Simulation summary

## Si(100)-(2×1), with one H on each dimer atom, etch step H2O2(g) → H2O (near the surface, with no covalent bond to it) + O (on the site's neighbour Si and a further Si), with the surface's Si-Si parted (the first reaction of H2O2 near the Si-Si back bond of (*Si)2(*SiH)SiH; biaxially strained by -2%), 1.14 nm² cell
r2SCAN+rVV10 results
Δμ_z per cell (TS − initial surface, z pointing out of the surface): -0.06 e Å

## otherwise clean AlN(11-20), reaction H2(g) + Cl* → H* + HCl(g) (exchange with a surface group; the molecule's H atom bonds to the surface group's Cl atom, and the rest of the molecule stays on the surface) at a surface Al atom, a neighbouring N bears H, 1.07 nm² cell
r2SCAN+rVV10 results
Δμ_z per cell (z outward, surface after the step minus surface before, any gaseous product removed): 0.21 e Å

## GaN(10-10) passivated with a single NH2 on every outermost Ga and a single H on every outermost N, etch step *Ga + *NH2 + HF(g) + NH3(g) → *Ga-F + NH3(g) + NH3(g) (HF turning NH2 into NH3, with NH3 as the proton's relay), 0.99 nm² cell
r2SCAN+rVV10 results
outward surface dipole change per cell from before to after the step, with any gas-phase product removed: -0.16 e Å

## Ge(100)-(2×1), with one H on each dimer atom, etch step (*Ge)2Ge(OH)2 + H2O(g) + H2O(g) → (*Ge)Ge(OH)3 + *GeH + H2O(g) (H2O breaking the Ge-Ge back bond, with a second H2O as the proton's relay; once the site has reacted with 1 H2O), 1.28 nm² cell
r2SCAN+rVV10 results
Δμ_z per cell (TS − initial surface, z pointing out of the surface): 0.35 e Å
outward surface dipole change per cell from before to after the step, with any gas-phase product removed: 0.08 e Å

## hydroxylated monoclinic-phase HfO2(-111) at 2.3 terminal plus 2.3 bridging OH per nm², reaction OH* + H2O2 → OOH* + H2O (surface group's replacement), 1.31 nm² cell
r2SCAN+rVV10 results
remark: the reference surface relaxed to a lower form; the surface rearranged as it relaxed
Δμ_z per cell (z outward, surface after the step minus surface before, any gaseous product removed): 0.05 e Å

## otherwise H-covered Si(001)-2×1, reaction CH3* + H* → CH4(g) (recombinative desorption) at facing atoms of two dimer rows (Si-CH3 and Ge-H), 2.36 nm² cell
r2SCAN+rVV10 results
change in the supercell dipole moment along the outward surface normal from the pre-reaction surface to the TS: 0.03 e Å
q_Hirshfeld(reacting Ge) at the TS: 0.03 e
q_Hirshfeld(reacting Si) at the TS: 0.07 e
q_Hirshfeld(reacting H) at the TS: -0.01 e
q_Hirshfeld(reacting C) at the TS: -0.13 e
Δμ_z per cell (z outward, surface after the step minus surface before, any gaseous product removed): -0.13 e Å

## hydroxylated α-Al2O3(0001) (15.3 bridging OH nm⁻²), reaction O-H* + (O)2TaCl3* → (O)3TaCl2* + HCl (later ligand exchange; following O-H* + TaCl5 → O-TaCl4* + HCl and then O-H* + O-TaCl4* → (O)2TaCl3* + HCl; the grafted Ta is bonded to two O and one OH of the surface), 1.37 nm² cell
r2SCAN+rVV10 results
Δμ_z per cell (z outward, surface after the step minus surface before, any gaseous product removed): 0.02 e Å

## H-passivated Si(001)-2×1, neutral In atom on Si's site, 2.36 nm² cell
r2SCAN+rVV10 results
change in the cell's outward dipole (with In in the sixth atomic layer, from the slab with In in the ninth atomic layer): -0.13 e Å
change in the cell's outward dipole (with In in the top atomic layer, without that site's H, from the slab with In in the ninth atomic layer): 0.06 e Å